Computed values

1. free-standing 1T-HfS2 monolayer with Ti at the Hf site: dielectric-dependent range-separated hybrid r2SCAN (remark: the defect holds the carrier little better than the perfect sheet does; no stable state was found at the charge between them; such values missed their lab check) (+2/0) charge transition level above the VBM 0.21 eV, (+2/0) charge transition level below the CBM 2.84 eV, defect level ε(+2/0) with respect to the vacuum level -7.28 eV
2. InGaZnO4 (P2/m), Rh substitutional on Ga (Rh_Ga), no cation disorder, net spin moment per supercell 2 μB in charge state 0 and 1 μB in charge state -1: HISS (remark: this method missed its lab check) acceptor ionization energy (0/-1) 3.32 eV, (0/-1) charge transition level below the CBM 0.72 eV